r2SCAN+U shifted to the HSE06 gap predicts that MnSrO₂Cl [Cmcm, No. 63] has a RI at 589 nm (along a) of 1.87, a real part of the refractive index for E ∥ b at 589 nm of 1.71 and a c-axis refractive index at 589 nm of 1.93.